[BEEF-vdW] InOSm3 (Pm-3m): magnetization M = 3.59 μB per atom
[DFT-HSE06] As2Cd (I4_122), +1% biaxial strain in the (110) plane: strain component in the direction normal to (110) = -0.554 %
[WC] AlCrHfRu (F-43m), spins up-up-down-down: magnetization M = 0.00 μB per atom
[DFT-PBEsol] Al5N2P2Sb (R3m), on the lattice of Ga5N2P2Sb (remark: doubtful): electronic DOS in a window of about ±0.2 eV centered on the Fermi energy = 0.228 states/eV per atom
[DFT (LDA)] CrIr7 (Fm-3m): vL (polycrystal) = 5.779 km/s, shear sound speed (polycrystalline) = 3.408 km/s, θD from elastic constants = 471.8 K
[DFT-HSE06] ordered Hf0.5Zr0.5TiNiRu (P-4m2): ΔEf = -0.54 eV/atom
[DFT-r2SCAN] BaGa2PbZn (Imm2): ΔEf = -0.40 eV/atom
[DFT-r2SCAN] AsB3InP3 (Cm), +0.5% biaxial strain in the (001) plane: mean atomic volume = 15.5 Å³ per atom